Simulation summary

## orthorhombic FeSe2 [Pnnm, no. 58], keeping the FeTe2 lattice
DFT (PBEsol) results
spin polarisation near the Fermi level: -53.56 %
largest spin moment on one atom: 1.937 μB

## hexagonal Ag3Rh [P-6m2, no. 187]
DFT (PBE) results
remark: doubtful
spin polarisation near the Fermi level: -30.46 %
largest spin moment on one atom: 0.388 μB